Calculated properties

PBEsol run on Al8Ru (I4/mmm), (001) surface plane, slab thickness = 7.8 Å finished: calculated bandgap energy = 0.0 eV
HSE06 run on BaCaGe2Ni4 (P-6m2), (11-20) surface plane, slab thickness = 10.2 Å finished: calculated bandgap energy = 0.0 eV
r²SCAN run on Ba12AlZn2 (I4/m) finished: calculated bandgap energy = 0.0 eV
HLE16 run on hafnium monosulfide (HfS) (I4_1md), (110) surface plane, slab thickness = 8.3 Å (remark: doubtful: the gap is so narrow that the bands may be crossed or inverted) finished: calculated bandgap energy = 0.0 eV
optB86b-vdW run on Cd5SSe4 (I-4m2), (100) surface plane, slab thickness = 8.5 Å finished: calculated bandgap energy = 1.3 eV
HSEsol run on Zr3CoAl3Sn2 (P-62m), (10-10) surface, 12.1 Å film finished: calculated bandgap energy = 0.0 eV
HSE06 run on Cs2F6Hg (Fm-3m), (110) surface plane, slab thickness = 6.4 Å (remark: doubtful) finished: calculated bandgap energy = 0.7 eV
r²SCAN+rVV10 run on CoCuNi2 (R-3m), (11-20) surface plane, slab thickness = 6.2 Å finished: calculated bandgap energy = 0.0 eV
r²SCAN+D4 run on MgTe3Zn2 (I-4m2) finished: calculated bandgap energy = 2.1 eV
HSE06 run on Sc2Co2RhSn2 (Cm) finished: calculated bandgap energy = 0.0 eV
HSE06 run on MnCoB2 (Pmc21), (010) surface, 4.0 Å film (remark: doubtful) finished: calculated bandgap energy = 0.3 eV
HSE06 run on AgRh2Zn3 (P4/mmm) finished: calculated bandgap energy = 0.0 eV
HSE06 run on KNaPdS2 (Cmc2_1), (010) surface plane, slab thickness = 5.5 Å finished: calculated bandgap energy = 2.0 eV
r²SCAN run on AlCa2GaIr2 (C2/c), (001) surface plane, slab thickness = 8.3 Å finished: calculated bandgap energy = 0.0 eV
rev-vdW-DF2 run on Hf2PtS2Se4 (Cm) finished: calculated bandgap energy = 0.7 eV
N12 run on IrRh4 (R-3m) finished: calculated bandgap energy = 0.0 eV